First-principles data

[DFT (LDA)] RaHfS3 in Pm, neutral Hf interstitial, 30-atom cell (remark: doubtful: the moment doesn't fit the electron count, so bands are partly filled on this k-mesh): net spin moment of the cell = 1.09 μB, largest spin moment on one atom = 0.498 μB
[SCAN+rVV10] ZrO2 in C2/m, neutral Zr vacancy (site 2 of 2), 36-atom cell: net spin moment of the cell = 4 μB, largest spin moment on one atom = 0.710 μB
[WC] tetragonal FeF₃ in I4₁/amd, No. 141, lead on the iron site, 1 of 8 replaced (remark: doubtful: the moment doesn't fit the electron count, so bands are partly filled on this k-mesh): net spin moment of the cell = 4.202 μB, largest spin moment on one atom = 3.993 μB
[DFT-PBEsol] cassiterite (SnO₂), arsenic on the oxygen site, x_As = 3.12%: net spin moment of the cell = 0.926 μB, largest spin moment on one atom = 0.409 μB
[DFT (LDA)] trigonal WMo₂Se₂Te₄ in P3m1, No. 156, phosphorus on the tellurium site (site 2 of 4), 1 of 28 replaced: net spin moment of the cell = 0.999 μB, largest spin moment on one atom = 0.131 μB
[DFT-r2SCAN] monoclinic In₅NP₄ in Cm, No. 8, neutral vacant indium site (site 2 of 5), 30-atom supercell (remark: doubtful: the moment doesn't fit the electron count, so bands are partly filled on this k-mesh): net spin moment of the cell = 0.778 μB, largest spin moment on one atom = 0.174 μB
[r2SCAN+D3(BJ)] monoclinic MgSnP₂O₈ in C2/m, No. 12, silicon on the phosphorus site, 1 of 6 replaced: net spin moment of the cell = 1 μB, largest spin moment on one atom = 0.606 μB
[DFT-PBEsol] monoclinic Ca₄LuB₃O₁₀ in Cm, No. 8, germanium on the boron site (site 2 of 2), 1 of 6 replaced: net spin moment of the cell = 1 μB, largest spin moment on one atom = 0.122 μB
[DFT-PBEsol] ordered HfS₁.₄Se₀.₆, bromine on the sulfur site (site 6 of 7) in a sheet, 1 of 14 replaced (remark: doubtful): net spin moment of the cell = 0.305 μB, largest spin moment on one atom = 0.032 μB
[rVV10] triclinic MgP₂H₁₀O₁₀ in P-1, No. 2, tellurium on the phosphorus site, 1 of 4 replaced: net spin moment of the cell = 1 μB, largest spin moment on one atom = 0.107 μB
[DFT-PBEsol] B1 CdS, ruthenium on the cadmium site, 1 of 27 replaced (remark: doubtful: the moment doesn't fit the electron count, so bands are partly filled on this k-mesh): net spin moment of the cell = 0.750 μB, largest spin moment on one atom = 0.428 μB
[DFT-r2SCAN] WO3 in P-421m, Sc substituting for W, 1 in 8: net spin moment of the cell = 3 μB, largest spin moment on one atom = 0.968 μB
[DFT-PBEsol] monoclinic Ba₂LaTaO₆ in C2/m, No. 12, indium on the tantalum site, 1 of 4 replaced (remark: doubtful: the moment doesn't fit the electron count, so bands are partly filled on this k-mesh): net spin moment of the cell = 0.677 μB, largest spin moment on one atom = 0.140 μB
[DFT-PBEsol] rhombohedral TlSnCl₃ in R3c, No. 161, neutral vacant thallium site, 30-atom supercell (remark: doubtful: the moment doesn't fit the electron count, so bands are partly filled on this k-mesh): net spin moment of the cell = 0.556 μB, largest spin moment on one atom = 0.107 μB
[HLE16] orthorhombic ordered Sn₀.₁₂₅Si₀.₈₇₅C in Fmm2, No. 42, indium on the silicon site (site 1 of 3), 1 of 14 replaced (remark: doubtful: the moment doesn't fit the electron count, so bands are partly filled on this k-mesh): net spin moment of the cell = 0.719 μB, largest spin moment on one atom = 0.206 μB
[mBEEF] orthorhombic GaAlNP in Pmn2₁, No. 31, manganese on the aluminum site, x_Mn = 12.5%: net spin moment of the cell = 4 μB, largest spin moment on one atom = 3.748 μB
[DFT-HSE06] tetragonal Cs₃Au₂I in P4/mmm, No. 123, neutral vacant gold site, 24-atom supercell (remark: doubtful): net spin moment of the cell = 0.500 μB, largest spin moment on one atom = 0.005 μB
[DFT-r2SCAN] trigonal ordered AlP₀.₂₅As₀.₇₅ in P3m1, No. 156, silicon on the arsenic site (site 2 of 3), 1 of 12 replaced (remark: doubtful: the moment doesn't fit the electron count, so bands are partly filled on this k-mesh): net spin moment of the cell = 0.556 μB, largest spin moment on one atom = 0.130 μB
[LMBJ] post-perovskite MgGeO3 in Cmcm, Nb substituting for Mg, 1 in 6 (remark: doubtful: the moment doesn't fit the electron count, so bands are partly filled on this k-mesh): net spin moment of the cell = 2.04 μB, largest spin moment on one atom = 1.736 μB
[BEEF-vdW] monoclinic CsCr₅S₈ in C2/m, No. 12, chlorine on the sulfur site (site 1 of 4), x_Cl = 6.25% (remark: not the ground state): net spin moment of the cell = 31 μB, largest spin moment on one atom = 3.120 μB
[DFT-HSE06] cubic ZnTe in F-43m, No. 216, cobalt on the zinc site, 1 of 27 replaced: net spin moment of the cell = 3 μB, largest spin moment on one atom = 2.479 μB
[r2SCAN+D4] trigonal In₃P₂Sb in P3m1, No. 156, neutral interstitial phosphorus, 48-atom supercell (remark: doubtful: the moment doesn't fit the electron count, so bands are partly filled on this k-mesh): net spin moment of the cell = 0.556 μB, largest spin moment on one atom = 0.147 μB
[rSCAN] tetragonal ordered Sc₀.₆₂₅Al₀.₃₇₅N in P4mm, No. 99, neutral vacant scandium site (site 3 of 4), 32-atom supercell (remark: doubtful): net spin moment of the cell = 0.333 μB, largest spin moment on one atom = 0.360 μB
[HSE12s] orthorhombic CuFe₂S₃ in Pnma, No. 62, neutral vacant copper site, 24-atom supercell: net spin moment of the cell = 15 μB, largest spin moment on one atom = 2.900 μB
[r2SCAN+rVV10] orthorhombic Mn₃B₂O₆ in Pnnm, No. 58, fluorine on the oxygen site (site 2 of 2), 1 of 24 replaced (remark: not the ground state): net spin moment of the cell = 59 μB, largest spin moment on one atom = 4.416 μB
[r2SCAN+D3(BJ)] TiBr2 in C2/m, neutral Ti interstitial, 36-atom cell (remark: doubtful): net spin moment of the cell = 4 μB
[optB86b-vdW] Zn3Ta2O8 in C2/c, Sn substituting for Ta, 1 in 4: net spin moment of the cell = 0.999 μB, largest spin moment on one atom = 0.220 μB
[HSE06+D3(BJ)] monoclinic HfSn₃S₆Se₂ in Pm, No. 6, neutral vacant selenium site (site 2 of 2), 24-atom supercell (remark: doubtful): net spin moment of the cell = 0.500 μB, largest spin moment on one atom = 0.047 μB
[WC] LaH₂Cl, neutral vacant lanthanum site in a sheet, 72-atom supercell: net spin moment of the cell = 1 μB, largest spin moment on one atom = 0.179 μB
[DSH] Ba4SeTe3 in Cmmm, Sb substituting for Se, 1 in 4: net spin moment of the cell = 1 μB, largest spin moment on one atom = 0.485 μB
[HSEsol] L12 MnPt₃, magnesium on the platinum site, 1 of 24 replaced (remark: doubtful: the cells may be in different spin or electronic states, so their differences needn't come from the stated change): net spin moment of the cell = 37.93 μB
[DFT-PBEsol] monoclinic InGaAl₄Sb₆ in Pm, No. 6, neutral vacant gallium site, 48-atom supercell (remark: doubtful): net spin moment of the cell = 0.122 μB, largest spin moment on one atom = 0.021 μB